Calculated properties

compound	system	functional	remark	O 1s core-level binding energy shift relative to the O average in the defect-free film [eV]
low-density amorphous structure of InGaZnO₄ at 4.75 grams per cubic centimetre	O atom (neighbours Ga at 1.91 Å (which has 4 O), In at 2.14 Å (5 O), Zn at 2.20 Å (3 O), In at 2.21 Å (4 O); 2.54 Å from the defect) at an O vacancy holding one H (charge +1; as H on metal; the missing O was bonded to 1 In, 1 Ga and 2 Zn; nearest metals Zn at 1.7 Å, Zn at 1.9 Å, Ga at 2.2 Å, In at 2.5 Å and Zn at 3.1 Å)	LAK ΔSCF on r2SCAN geometries	not checked against measurements; a learned potential made the glass; without the cell's charged background, about 0.2 eV higher per unit of positive charge	0.83